Calculated properties

ZrO2 + 6.25 at.% Nd (cation basis), orthorhombic Pbca, antipolar, with 1.56% of O sites empty to balance the dopant charge, clamped to the polar phase's (001) plane at 0% biaxial strain, in its own lowest orientation, one quasi-random Zr30Nd2O63 cell by r2SCAN+rVV10 => mean q_B(Nd) 2.20 e, mean q_B(Zr) 2.69 e, mean q_B(O) -1.35 e